freestanding ZrO2 membrane with (001) faces and 6 cation layers, derived from the antipolar orthorhombic Pbca polymorph, indexed to lattice parameters 10.1, 5.3 and 5.1 Å, clean slab, each 53 Å² surface cell containing 1 O vacancy and 2 La on outermost-layer Zr sites
functional: LDA on r²SCAN+rVV10 geometries
remark: the same calculation in r2SCAN+rVV10 missed its lab check; the doped film is only metastable with the dopants in the middle
dopant segregation energy (mid-film reference, negative when segregation is favored): -1.040 eV per La

slab model of the tetragonal HfO2 (101) surface (P42/nmc, free-standing, 6 cation layers), indexed on a 3.6 × 3.6 × 5.2 Å cell, with 2 H2O taken up on each face, doped with 1 La for Hf and 1 interstitial H per 45 Å² cell, dopants in the outermost cation layer at the face with the lower vacuum level before doping
functional: one-shot HSE06 on r²SCAN+rVV10 orbitals and geometries
remark: the same calculation in r2SCAN+rVV10 missed its lab check; includes the doped film's leaving its phase
dopant segregation energy (mid-film reference, negative when segregation is favored): -1.836 eV per La